Computed values

Within r2SCAN with the coupling to phonons, intermetallic Li2Nb5Pd [P4/nmm] (spin-orbit: if heavy) is found to have a Sommerfeld coefficient γ (r2SCAN, SOC-corrected where applicable) of 32.53 mJ/(mol K²).
Ti2Co2SnTe [P-4m2] (temperature: 300) was studied in Boltzmann equation in r2SCAN+rVV10, where its average κ_lat (r2SCAN+vdW, 300 K) equals 20.5 W/(m·K), its lattice thermal conductivity along the least conductive direction at 300 K (BTE, r2SCAN) equals 19.40 W/(m·K), its anisotropy factor κ_lat(max)/κ_lat(min) at T = 300 K from the BTE with the r2SCAN meta-GGA equals 1.08, its mean fractional phonon linewidth at T = 300 K from r²SCAN Boltzmann transport calculations equals 0.42 % and its relative coherence contribution to the lattice thermal conductivity at 300 K (BTE, r2SCAN) equals 0.52 %.
Li7MgCu4Ge3Si(101) [P-42m] was studied in r2SCAN+rVV10, where its surface energy γ equals 1.11 J/m^2.
Within r2SCAN+rVV10, Pb2SeS [R-3m] is found to have a shear modulus G of 32 GPa and a Young modulus of 80 GPa.
The (20-1) face of CsTaI6 (cesium tantalum iodide) [C2/c] was studied in r2SCAN+rVV10, where its surface energy γ equals 0.21 J/m^2.
Within r²SCAN, intermetallic ZrTi2 [Cmcm] is found to have a ΔH_f of 0.05 eV per atom.
Within r2SCAN with independent particles and G0W0's gap, at 589 nm, Mg2ScAsSe2 [P3m1] is found to have a double refraction at 589 nm (if that is longer than the direct-gap wavelength) of 0.270 and a real part of the refractive index at 589 nm (provided the direct gap exceeds the photon energy) of 3.08.
Within r²SCAN, LiVF6 [R-3] is found to have a shear modulus G of 20 GPa and a Young modulus of 42 GPa.